Simulation summary

DFT (LDA) gives the (010) surface of CuAlSSe (space group Cc) (11.5 Å film) a conduction band minimum below the vacuum level of 4.0 eV.
DFT (PBEsol) predicts that Y3InO (space group P63/mmc) has a DOS near E_F (about ±0.4 eV) of 0.825 states/eV per atom, a Hill shear modulus of 48.49 GPa, an isotropic Young's modulus in the Voigt–Reuss–Hill (VRH) scheme of 119.8 GPa, a stiffness matrix element C11 of 142.8 GPa, a stiffness matrix element C12 of 42.88 GPa and a stiffness matrix element C13 of 39.08 GPa.
DFT (r2SCAN) gives a neutral Va_{Y} center (next to 3 C) in monoclinic Y6C2N (space group C2/m, No. 12) (36-atom simulation cell, with respect to the elemental phases) a defect formation energy of 3.5 eV.
mBEEF predicts that Ru substituting for V in ScVO4 (space group C2/c) (1 in 4) (remark: doubtful: it includes the strain energy of another functional's geometry) has an energy of substitution of 6.1 eV.
MS1 predicts that a neutral Va_{Sb} center (site 2 of 3) in monoclinic GaBPSb (space group Cm, No. 8) (cell size N_atoms = 24) has a DOS near E_F (about ±0.4 eV) of 0.150 states/eV per atom.
vdW-DF3-opt2 gives monoclinic WTi3Mo2C6(100) (space group C2/m, No. 12) (4.6 Å thick film) a vacuum work function of 4.4 eV.
SevenNet-l3i5 (machine-learned potential) gives monoclinic GaAl4P2Sb3 (space group Cm, No. 8) a bulk modulus B_0 of 57 GPa.
DFT (r2SCAN) predicts that trigonal Ba2MgSn6(11-20) (space group P-3m1, No. 164) (6.9 Å thick film) has a DOS near E_F (about ±0.2 eV) of 0.485 states/eV per atom.